DFT results

DFT (LDA) predicts that CdTlSbBr6 (P312, no. 149) has an average electron effective mass of 1.02 m_0.
TASK gives Mg2SnCdTe4 (I-4, no. 82) an average electron effective mass of 0.54 m_0.
DFT-PBEsol predicts that NaCu2InTiSe4 (P-42m) (on the lattice of Cu2AgInTiSe4) has an average electron effective mass of 0.62 m_0.
DFT-PBEsol gives K4MgAsP (R3m) an average electron effective mass of 0.20 m_0.